Calculated properties

- InGa<sub>5</sub>Te<sub>5</sub>Se (space group Cm): DFT (LDA) hole mass (harmonic mean over directions) 0.290 m_e
- InScGaAlO<sub>6</sub> (space group R3): DFT-PBEsol (remark: doubtful) hole mass (harmonic mean over directions) 1.887 m_e
- Pb<sub>4</sub>HfZrTi<sub>2</sub>O<sub>12</sub> (space group I4mm): DFT-PBEsol hole mass (harmonic mean over directions) 0.506 m_e, energy of mixing from Pb2ZrTiO6 and Pb2HfTiO6 in the P4mm structure 0.362 meV/atom, highest zone-centre vibration of the computed cell 828.9 cm⁻¹
- akimotoite (magnesium metasilicate): DFT (LDA) (remark: doubtful) hole mass (harmonic mean over directions) 2.572 m_e
- Y<sub>2</sub>Sc<sub>4</sub>InGaN<sub>8</sub> (space group Fmm2): DFT-PBE hole mass (harmonic mean over directions) 0.385 m_e
- Cs2SnCl6 (space group I4/mmm): DFT-r2SCAN (remark: doubtful) hole mass (harmonic mean over directions) 2.044 m_e
- coccinite (mercuric iodide), nanosheet, 2-layer: PBE+D3(BJ) hole mass (harmonic mean over directions) 0.740 m_e
- zinc silicon nitride (space group R3m): GLLB-SC hole mass (harmonic mean over directions) 0.574 m_e
- SnCa<sub>2</sub>ZnHf<sub>4</sub>O<sub>12</sub> (space group Immm): DFT-PBE hole mass (harmonic mean over directions) 5.438 m_e
- TiCl4 (space group C2/c): r2SCAN+D3(BJ) (remark: doubtful) hole mass (harmonic mean over directions) 1.430 m_e
- MgCd<sub>4</sub>HgSe<sub>4</sub>S<sub>2</sub> (space group Cm): DFT-r2SCAN hole mass (harmonic mean over directions) 0.312 m_e, energy of mixing from MgCd4HgSe6 and MgCd4HgS6 in the Cm structure 11.86 meV/atom
- SnGeS<sub>4</sub> (space group P2/m): optB88-vdW (remark: doubtful) hole mass (harmonic mean over directions) 0.883 m_e
- xenotime YPO4 (space group I41/amd): DFT-PBE hole mass (harmonic mean over directions) 2.826 m_e
- SiGe<sub>5</sub>N<sub>8</sub> (space group I-4): r2SCAN+rVV10 (remark: doubtful) hole mass (harmonic mean over directions) 1.429 m_e
- Li<sub>4</sub>Zn<sub>4</sub>AsP<sub>3</sub> (space group P-43m): PBE+D3(BJ) hole mass (harmonic mean over directions) 0.206 m_e
- ZrSnS4 (space group P2/m): r2SCAN+D3(BJ) (remark: doubtful: the gap is so narrow that the bands may be inverted) hole mass (harmonic mean over directions) 0.643 m_e